Calculated properties

PBE predicts that SmRh2Sn (Fm-3m) (remark: 4f moments left out) has a net magnetic moment μ of 0.00 μ_B/atom.

optB86b-vdW predicts that POI3 (P21/m, No. 11) has a net magnetic moment μ of 0.00 μ_B/atom.

r²SCAN+rVV10 gives ScZnPS (P63mc, No. 186) a net magnetic moment μ of 0.00 μ_B/atom.

PBE gives NaO (Cmce) a net magnetic moment μ of 0.00 μ_B/atom.

r²SCAN+rVV10 predicts that LiAlSi (F-43m, No. 216) has a net magnetic moment μ of 0.00 μ_B/atom.

r2SCAN gives ZnBeS2 (Cm, No. 8) a net magnetic moment μ of 0.00 μ_B/atom.

r2SCAN predicts that Zr3Co4Sn (Im-3m, No. 229) has a net magnetic moment μ of 0.51 μ_B/atom.

r²SCAN+rVV10 predicts that Bi2MnO3F3 (Cc, No. 9) has a net magnetic moment μ of 0.00 μ_B/atom.

r2SCAN predicts that HfFeH3 (Cmcm) has a net magnetic moment μ of 0.00 μ_B/atom.

r2SCAN predicts that Zn2Mo3O8 (R3m, No. 160) has a net magnetic moment μ of 0.00 μ_B/atom.

HSE06 gives Cs3AuC4 (R-3m, No. 166) a net magnetic moment μ of 0.00 μ_B/atom.

r2SCAN predicts that Sc2AsS (P4/mmm, No. 123) has a net magnetic moment μ of 0.00 μ_B/atom.

r2SCAN predicts that Na2CoO3 (Cc) has a net magnetic moment μ of 0.00 μ_B/atom.

r2SCAN predicts that K2Ca8O9 (R-3m, No. 166) has a net magnetic moment μ of 0.00 μ_B/atom.

r²SCAN+rVV10 predicts that MnSnO3(OH) (Cc) has a net magnetic moment μ of 0.00 μ_B/atom.

r2SCAN predicts that CsCo2H4 (F-43m, No. 216) has a net magnetic moment μ of 0.00 μ_B/atom.

r²SCANh gives GeS2 (germanium disulfide) (I-42d, No. 122) a net magnetic moment μ of 0.00 μ_B/atom.

r²SCAN+rVV10 predicts that SeS2 (selenium disulfide) (C2, No. 5) has a net magnetic moment μ of 0.00 μ_B/atom.

PBE gives CsPbInSe3 (Cmcm, No. 63) a net magnetic moment μ of 0.00 μ_B/atom.

r2SCAN predicts that Fe3B2 (P4/mbm, No. 127) has a net magnetic moment μ of 1.44 μ_B/atom.

PBE gives NaAu (sodium auride) (Fm-3m, No. 225) a net magnetic moment μ of 0.00 μ_B/atom.

r²SCAN+rVV10 predicts that rock salt neodymium phosphide (remark: 4f moments left out) has a net magnetic moment μ of 0.00 μ_B/atom.

r2SCAN predicts that CaPuF5 (P4/mmm, No. 123) (remark: the magnetic order is undecided) has a net magnetic moment μ of 0.71 μ_B/atom.

r2SCAN predicts that BaYAgTe3 (Cmcm, No. 63) has a net magnetic moment μ of 0.00 μ_B/atom.

r2SCAN gives NdRh6InB2 (P4/mmm) (remark: 4f moments left out; the magnetic order is undecided) a net magnetic moment μ of 0.10 μ_B/atom.

r2SCAN predicts that K5Au4O8F (Pmmm, No. 47) has a net magnetic moment μ of 0.00 μ_B/atom.

r2SCAN gives Ti2W3As4 (P42/m, No. 84) a net magnetic moment μ of 0.00 μ_B/atom.

r²SCAN+rVV10 gives RbKAuAs (Pmmn) a net magnetic moment μ of 0.00 μ_B/atom.

r2SCAN gives MnFeCoNi (F-43m) a net magnetic moment μ of 2.40 μ_B/atom. As measured, MnFeCoNi (fcc, Fm-3m) has a saturation moment per atom of 0.19 μB (as-cast, not at 0 K).

r2SCAN predicts that Co3O4 (Pmma) has a net magnetic moment μ of 0.00 μ_B/atom.

r2SCAN predicts that La2MgAg4In (P4/mmm) has a net magnetic moment μ of 0.00 μ_B/atom.

HSE06+D3 predicts that NaSnF3 (sodium trifluorostannate) (P63mc, No. 186) has a net magnetic moment μ of 0.00 μ_B/atom.